Computed values

Compound; System; Method; Remark; Result
hydroxylated (111) surface of MgO with 13.1 bridging OH nm⁻²; reaction O-H* + Hf(NMe2)4 → O-Hf(NMe2)3* + HNMe2 (first ligand exchange), 0.91 nm² cell; RPBE//r2SCAN+rVV10; "r2SCAN+rVV10 missed its lab check on barriers; crowded by its periodic images"; "activation barrier (from the adsorbed state) 0.42 eV; transition-state energy (relative to the separated reactants) 1.91 eV; reverse barrier (from the adsorbed products) 0.93 eV"
bare ruthenium(0001); "reaction C5H14NSi* + NH3 → SiMe3(NMe2) + NH2* at a full inhibitor layer of (dimethylamino)trimethylsilane (bound by SiMe3(NMe2) → SiC5H14N* + ½ H2; 1.9 per nm²), 1.57 nm² cell"; optB88-vdW//r2SCAN+rVV10; r2SCAN+rVV10 missed its lab check on layers' densities and losses; "activation barrier (from the adsorbed state) 1.49 eV; transition-state energy (relative to the separated reactants) 0.77 eV; reaction energy (from the separated reactants to the adsorbed products) -0.55 eV; reaction energy (from the separated reactants to the separated products) 0.40 eV; desorption energy of the gaseous product 0.95 eV"
α-quartz SiO2(10-10) with 7.6 vicinal silanols per nm²; etch step (*O)3Si(OH) + HF(g) → (*O)3SiF + H2O(g) (HF replacing OH, with a neighbouring group of the surface as the proton's relay), 1.31 nm² cell; HSE06-D3(BJ)//r2SCAN+rVV10 with a CCSD(T) cluster correction; "r2SCAN+rVV10 missed its lab check on barriers; a higher saddle may lie on the way"; "activation barrier (from the adsorbed state) 1.71 eV; transition-state energy (relative to the separated reactants) 1.10 eV; reverse barrier (from the adsorbed products) 1.45 eV; overall barrier (largest rise from any state to a later one, desorption included) 1.80 eV"
β-Si3N4(0001) substrate with reactive-site densities of 6.0 NH2/nm² and 6.0 NH/nm²; "reaction N-Hf(NMe2)3* + N2H4 → N-Hf(NMe2)2(NHNH2)* + HNMe2 (co-reactant's ligand exchange; following N-H* + Hf(NMe2)4 → N-Hf(NMe2)3* + HNMe2; the grafted Hf is bonded to one NH and one NH2 of the surface), 1.50 nm² cell"; rev-vdW-DF2//r2SCAN+rVV10; "r2SCAN+rVV10 missed its lab check on barriers; a higher saddle may lie on the way"; "activation barrier (from the adsorbed state) 1.13 eV; transition-state energy (relative to the separated reactants) 0.29 eV; reverse barrier (from the adsorbed products) 0.86 eV"
bare germanium (001) wafer surface, 2×1 reconstructed; reaction Si2H6(g) → Si2H5* + H* (dissociative adsorption) at the two atoms of one dimer (bare Ge and bare Ge), 2.56 nm² cell; HSE06-D3(BJ)//r2SCAN+rVV10; r2SCAN+rVV10 missed its lab check on barriers; "activation barrier (from the adsorbed state) 0.63 eV; transition-state energy (relative to the separated reactants) -0.13 eV; reverse barrier 1.83 eV; overall barrier (largest rise from any state to a later one) 0.63 eV"
amorphous InGaZnO4 surface bearing 6.9 OH groups per nm²; reaction Ru(EtCp)2 → Ru(EtCp)* + EtCp* (Ru(EtCp)2 = bis(ethylcyclopentadienyl)ruthenium), 1.16 nm² cell; r2SCAN+rVV10; "this method missed its lab check on barriers; crowded by its periodic images; one patch of a glass that a learned potential made; the saddle covers only part of the step; the slab has a lower form"; "activation barrier (from the adsorbed state) 2.26 eV; transition-state energy (relative to the separated reactants) 0.96 eV"
amorphous WO3 with 4.1 OH per nm² (a model of tungsten's native oxide); "reaction O-H* + Ru(EtCp)2 → O-Ru(EtCp)* + EtCpH (Ru(EtCp)2 = bis(ethylcyclopentadienyl)ruthenium) at a full inhibitor layer of butylphosphonic acid (bound by BuPO3H2 + OH* → PC4H10O3* + H2O; 1.4 per nm²), 1.46 nm² cell"; optB88-vdW//r2SCAN+rVV10; "not checked against measurements; from a constrained structure, not a true saddle; its electronic state is in doubt; one patch of a glass that a learned potential made"; activation barrier (from the adsorbed state) 1.08 eV
bare molybdenum(110); "reaction PhCOOH → C7H5O2* + H* (by C-H scission; PhCOOH = benzoic acid), 1.12 nm² cell"; RPBE//r2SCAN+rVV10; r2SCAN+rVV10 missed its lab check on barriers; "activation barrier (from the adsorbed state) 1.02 eV; transition-state energy (relative to the separated reactants) -0.48 eV"